At the TM level, a substitutional gallium impurity at the mercury site in β-HgB4O7 (1 in 4) shows a net spin moment of the cell of 0.998 μB and a largest spin moment on one atom of 0.462 μB. According to AM05, a neutral bromine-on-lead antisite in BaPbHgO2Br2 (Cm, monoclinic) (28-atom cell) has a net spin moment of the cell of 0.999 μB and a largest spin moment on one atom of 0.368 μB.